optPBE-vdW gives the (0001) surface of Ba3RhC3N3 (P63/m) (8.6 Å film) an electron work function of 2.45 eV.
DFT-HSE06 predicts that Pt substituting for Ni in Rh7Ni2 (P-31m) (1 in 6) has a substitution energy E_sub of 0.12 eV.
SG4 gives Pb substituting for In in Hf5In2 (P-1) (1 in 8) (remark: doubtful: it includes the strain energy of another functional's geometry) a substitution energy E_sub of 0.30 eV.
DFT (LDA) predicts that a TiPdCuIn(110) slab (F-43m) (8.9 Å slab) has a density of states N(E) averaged over approximately E_F ± 0.2 eV of 0.835 states/eV per atom.